Crystal & Symmetry & System & Theory & Remark & Result & experimental value \\
\hline
Br4NbRbS (100) & C2, no. 5 & - & HSE06, as a correction to r²SCAN+rVV10 & - & ionization energy (HSE06) 7.52 eV; electron affinity (EA) from the HSE06 hybrid functional 4.94 eV & - \\
Mg2HgTe3 & Cmc21 & - & r2SCAN & - & shear modulus μ 13 GPa; Young modulus 35 GPa & - \\
La2PoI2 & P-3m1 & - & vdW-DF3-opt2 & - & exfoliation energy per unit area 14.06 meV/Å² & - \\
Ba3Al2Ge3 (barium aluminum germanide) & Pnma, no. 62 & - & r2SCAN & - & net magnetic moment μ 0.00 μ_B/atom & - \\
ordered In0.125Ga0.875TiF6 & P-1, no. 2 & - & r²SCAN+U & - & volume per atom 12.7 A^3/atom & - \\
Rb3In2Sb3 (rubidium indium antimonide) & Cmcm, no. 63 & - & r²SCAN+rVV10, with faces that a learned potential relaxed and DFT didn't & - & energy of formation of a 5 nm nanocrystal based on surface slabs optimised with an ML potential instead of DFT -0.414 eV atom⁻¹ & - \\
intermetallic Fe13Ir3 (101) & P4/mmm, no. 123 & - & r2SCAN & - & γ_surf 2.53 J/m2 & - \\
BiOS & I4/mmm & K on Bi's site & a hydrogen-like model (on r²SCAN+rVV10's band mass) & a hydrogen-like estimate & DD-RSH-CAM acceptor ionisation energy of the defect, measured from the valence band edge 0.00 eV; depth of the deepest CTL from the closest band edge (DD-RSH-CAM functional) 0.01 eV & - \\
CuZnPdO4 (copper zinc palladium oxide) & Imma, no. 74 & - & r2SCAN & - & crystallographic density D_x 6.50 g/cm^3; energy above the lowest-energy combination of other phases 78 meV/atom; E_coh per atom 3.81 eV atom⁻¹ & - \\
LaIr4Ge6 (lanthanum iridium germanide) & I-42m, no. 121 & - & r2SCAN & - & crystallographic density D_x 11.15 g/cm^3; energy above the lowest-energy combination of other phases 31 meV/atom; E_coh per atom 5.58 eV atom⁻¹; total density of states (TDOS) at E_F 0.21 per eV per atom & - \\
Y5Mo2O12 & C2 & - & r²SCAN+U+rVV10 & - & crystallographic density D_x 5.52 g/cm^3; energy above the lowest-energy combination of other phases -5 meV/atom & - \\
InSbSe & Pnma, no. 62 & - & r2SCAN & - & shear modulus μ 16 GPa; Young modulus 39 GPa & - \\
Ac2Au3Zn & Fmmm & - & r2SCAN & - & shear modulus μ 20 GPa; Young modulus 55 GPa & - \\
stannite-type Cu2GeS4Zn & - & - & HSE06 & - & calculated minimum vertical gap between the valence and conduction bands 1.64 eV; calculated band gap including spin-orbit coupling 1.63 eV & band gap 2.25 eV (stannite, 300 K, direct) \\
Li2GeS3 & P61 & - & a fit to the RPA's screening (on r²SCAN's bands) & - & screening parameter μ 1.20 Å⁻¹ & - \\
DyCu2Ge2 (dysprosium copper germanide) & I4/mmm, no. 139 & (104) slab & PBEsol & - & γ_surf 1.25 J/m2 & - \\
C3N6Y2 (100) & C2/m, no. 12 & - & r2SCAN & - & γ_surf 0.47 J/m2 & - \\
SrNi10P6 (strontium nickel phosphide) & Pnma, no. 62 & - & r2SCAN & - & formation energy per atom -0.67 eV atom⁻¹ & - \\
Cs2Hg2NiBr8 (cesium mercury nickel bromide) & C2/m, no. 12 & - & r²SCAN+rVV10 & - & shear modulus μ 7 GPa; Young modulus 17 GPa & - \\
KZn4P3 (potassium zinc phosphide) & P4/mmm, no. 123 & - & the study of doping limits (r²SCAN, against HSE06's band edges) & - & E_pin(p-type) − E_VBM -0.23 eV; CBM energy minus n-type Fermi-level pinning energy -0.04 eV & - \\
Y4Sn2C (yttrium tin carbide) & I4/mmm, no. 139 & - & r2SCAN & - & specific surface energy of the easiest face in its most favourable termination 0.64 J/m2 & - \\
orthorhombic AlO3Y & - & - & HSE06 & - & calculated minimum vertical gap between the valence and conduction bands 7.36 eV; calculated band gap including spin-orbit coupling 7.34 eV & - \\
Zr3TlC & Pm-3m & - & r2SCAN & - & shear modulus μ 73 GPa; Young modulus 187 GPa & - \\
NaCu5Br12 & P-1 & (-111) surface & the study of adsorption in HSE06 (starting from r²SCAN+rVV10's structures) & - & ΔE_ads(CO) at the HSE06 level -0.06 eV & - \\